Compound  Space group  Functional  Result
Na₂VBr₂Cl₂  Cmmm, No. 65  r2SCAN+U  total magnetic moment per atom 0.0 μB/atom
Sr3CaSiI4  C2/m  r2SCAN+rVV10  ρ 3.94 g cm⁻³; energy relative to the most stable decomposition products 40 meV/atom; E_coh 3.53 eV/atom
Fe₃SbAs₂O₁₂  I4₁md, No. 109  r2SCAN+U  ρ 5.68 g cm⁻³; energy relative to the most stable decomposition products 47 meV/atom
CsBiP₂S₆  Pc, No. 7  hybrid DFT (HSE06)  calculated Eg^dir 2.42 eV